At the r2SCAN+rVV10 level, UTiO5 (space group C2/c) shows a total magnetic moment per atom of 0.00 Bohr magnetons per atom.